Simulation summary

diamond cubic Si in Fd-3m, Mn on Si's site, charge -1, spin 2, about Cs symmetry, nucleus: Si with 4 Si at 2.33 to 2.36 Å, 3.87 Å from the atom with the most spin, mean of 2 alike | PBEsol on HSE06 geometries (remark: may be spin-contaminated) | ∫(ρ↑ − ρ↓) dV over the atom's Voronoi cell 0.016 electrons
monoclinic HfO2 in P21/c, interstitial F next to interstitial H, charge -1, spin 1/2, about C1 symmetry, nucleus: Hf with 7 O at 2.05 to 2.22 Å, 3.39 Å from the atom with the most spin | PBEsol on HSE06 geometries (remark: this charge is never the stable one) | ∫(ρ↑ − ρ↓) dV over the atom's Voronoi cell 0.037 electrons
4H-SiC in P63mc, vacancy of Si next to interstitial O, 4H polytype, charge -1, spin 1/2, on the hexagonal site of Si, about Cs symmetry, nucleus: Si with 4 C at 1.82 to 1.89 Å, 1.82 Å from the atom with the most spin, mean of 2 alike | DFT-HSE06 | ∫(ρ↑ − ρ↓) dV over the atom's Voronoi cell 0.013 electrons | site-projected net spin of s character (PAW sphere) -0.004 electrons | site-projected net spin of p character (PAW sphere) -0.008 electrons | Nd↑ − Nd↓ in the atom's PAW sphere 0.013 electrons
beta-Si3N4 in P63/m, #176, C–C complex (C_{Si}–C_{Si}), charge +1, spin 1/2, about Cs symmetry, nucleus: Si with 4 N at 1.73 to 1.79 Å, 1.79 Å from the atom with the most spin | DFT-HSE06 | ∫(ρ↑ − ρ↓) dV over the atom's Voronoi cell 0.005 electrons | site-projected net spin of s character (PAW sphere) -0.004 electrons | site-projected net spin of p character (PAW sphere) -0.007 electrons | Nd↑ − Nd↓ in the atom's PAW sphere 0.007 electrons
low quartz (SiO2), As substituting for Si (As_{Si}), charge 0, spin 1/2, about C2 symmetry, nucleus: Si with 4 O at 1.61 to 1.63 Å, 3.13 Å from the atom with the most spin, mean of 2 alike | DD-PBE0 on HSE06 geometries (remark: this charge is never the stable one) | ∫(ρ↑ − ρ↓) dV over the atom's Voronoi cell 0.001 electrons